Calculated properties

A 2D sheet of germanium(II) oxide (GeO) in Imm2 (1 layer) was studied in r²SCAN+rVV10, where its nearest-neighbor distance averaged over all atoms equals 1.933 Å, its thickness between the outermost atoms equals 2.310 Å, its unit-cell parameter a equals 2.956 Å and its lattice parameter b equals 4.191 Å. Within r²SCAN, TiMoAl4 in I-4m2 is found to have a unit-cell parameter a of 3.905 Å and a lattice parameter c of 24.05 Å. Within PBEsol, selenium on the oxygen site (Se_O) in Cs3PtO4 in I4/mmm (1 in 16) (remark: doubtful: the cell isn't fully relaxed) is found to have a substitution energy of 1.83 eV. Within r²SCAN, BaSc2Ni9 in R-3m (remark: doubtful) is found to have an elastic tensor component C44 of 51.85 GPa and a VRH Poisson's ratio of 0.331. ordered In0.2Ga0.2Al0.6Sb in Cm was studied in PBEsol, where its formation energy from the elements equals -0.10 eV/atom. a (100)-oriented B11 TiAu surface in P4/nmm (5.0 Å film) was studied in r²SCAN, where its calculated band gap equals 0.00 eV. Within PBEsol, a (100)-oriented NaNpCO5 surface in Pmn21 (12.2 Å film) (remark: doubtful) is found to have an electron work function of 3.30 eV. Within SCAN+rVV10, Pb2TiNbO6 in Fm-3m is found to have an average DOS within approximately ±0.4 eV of the Fermi level of 0.281 states/eV per atom. Within r²SCAN+rVV10, TiVW4N6 in Pm is found to have an average DOS within approximately ±0.4 eV of the Fermi level of 0.422 states/eV per atom. Within mBEEF, a neutral hafnium vacancy (V_Hf) (site 4 of 4) in Hf4NbC2N3 in Cm (30-atom cell, from the pure elements) (remark: doubtful: it includes the strain energy of another functional's geometry) is found to have an E_f of 3.58 eV. Within PBEsol, a neutral manganese antisite on the germanium site (Mn_Ge) in inverse Heusler Mn2CoGe in F-43m (32-atom cell) (remark: doubtful) is found to have an average DOS within approximately ±0.4 eV of the Fermi level of 0.763 states/eV per atom, a spin polarization near the Fermi level of 61.54 %, a total spin magnetic moment of the cell of 27 Bohr magnetons and a maximum atom-resolved spin moment of 2.955 Bohr magnetons. A neutral Zn vacancy (site 4 of 7) in CdZn7S6Se2 in P3m1 (48-atom cell) was studied in HSE06, where its calculated largest gap near EF equals 2.072 eV and its calculated highest occupied to lowest unoccupied eigenvalue gap equals 0.000 eV. Within r²SCAN, a (010)-oriented Ni6GaAl5 surface in Cmmm (18.3 Å film) is found to have a surface formation energy of 1.76 J m⁻². Te substituting for S (site 2 of 2) in CdHgS2 in Pmc21 (1 in 16) was studied in r²SCAN, where its unit-cell parameter a equals 4.210 Å, its lattice parameter b equals 7.268 Å, its lattice parameter c equals 6.859 Å, its ⟨dNN⟩ (dopant site, 4-fold coordination) equals 2.786 Å and its change in average atomic volume equals 2.010 %. Within vdW-DF-cx, NiCuZnAl in P4mm (remark: doubtful: it includes the strain energy of another functional's geometry) is found to have a formation energy from the elements of -0.33 eV/atom. Pt4Cu5Al in P-1 was studied in PBEsol, where its θD from the mean sound velocity equals 307.3 K. Within PET-OMat-S (machine-learned potential), Zr4Ti2BSb2 in Amm2 is found to have a formation energy from the elements of -0.59 eV/atom. Bi substituting for Si in HfWSi in Pnma (1 in 8) was studied in MACE-MPA-0 (machine-learned potential), where its substitution energy equals 3.72 eV. a (010)-oriented AgCuSnTe3 surface in P21/m (6.4 Å film) was studied in HISS (remark: doubtful: this k-mesh is coarse for a metal), where its electron affinity (EA) equals 4.91 eV. Within mBEEF, HfTaS2Se2 in C2/m is found to have an average DOS within approximately ±0.4 eV of the Fermi level of 0.366 states/eV per atom. Within PET-MAD-S 1.6 (machine-learned potential), Al substituting for Sn in Cu10Sn3 in P63/m (1 in 6) is found to have a substitution energy of -0.75 eV. Iodine on the sulfur site (I_S) in 1T-titanium(IV) sulfide in P-3m1 (1 in 18) was studied in MS-PBEl (remark: doubtful: it includes the strain energy of another functional's geometry), where its substitution energy equals 0.48 eV. LiCu2Ag2Zn4 in Immm was studied in HSE03, where its calculated band gap equals 0.00 eV. Within HSE06, a (010)-oriented SrPd2Al surface in Pmmn (6.9 Å film) (remark: doubtful: it includes the strain energy of another functional's geometry) is found to have a surface formation energy of 1.00 J m⁻². Within PBEsol, Sr2Pt3AuAs4 in P-4m2 is found to have an average DOS within approximately ±0.4 eV of the Fermi level of 0.375 states/eV per atom. Within LDA, Pt substituting for Fe in Be12Fe in I4/mmm (1 in 4) is found to have an average DOS within approximately ±0.4 eV of the Fermi level of 0.179 states/eV per atom. Ag6Al in R-3 was studied in MACE-MPA-0 (machine-learned potential), where its lowest optical phonon frequency at Γ (imaginary shown as negative) equals 71.26 cm-1. Within r²SCAN, Nb3MoRu2 in P4/mmm is found to have an average DOS within approximately ±0.4 eV of the Fermi level of 0.821 states/eV per atom. a (10-10)-oriented LiTiTe2 surface in P-3m1 (10.1 Å film) was studied in BEEF-vdW, where its calculated band gap equals 0.00 eV. Boron on the silicon site (B_Si) (site 2 of 4) in CSi7 in P-4m2 (1 in 28) was studied in r²SCAN, where its unit-cell parameter a equals 3.603 Å, its lattice parameter c equals 10.43 Å, its ⟨dNN⟩ (dopant site, 4-fold coordination) equals 1.996 Å and its change in average atomic volume equals -2.461 %. Ag2MnSiS4 in I-42m was studied in PBEsol, where its elastic tensor component C33 equals 92.19 GPa, its elastic tensor component C44 equals 20.96 GPa, its maximum phonon frequency at Γ (simulation cell) equals 483.1 cm-1, its maximum atom-resolved spin moment equals 4.124 Bohr magnetons, its VRH Poisson's ratio equals 0.385 and its isotropic aggregate VP equals 4.669 km s⁻¹. Germanium on the indium site (Ge_In) in Hf4ZnInC2 in P-6m2 (1 in 4) was studied in LDA, where its average DOS within approximately ±0.4 eV of the Fermi level equals 0.484 states/eV per atom.